compound; symmetry; case; theory; remark; net magnetic moment [μB per atom]
Cr₃FeCo₄; No. 139; +3% biaxial strain in the (001) plane; DFT (r2SCAN); doubtful; 0.0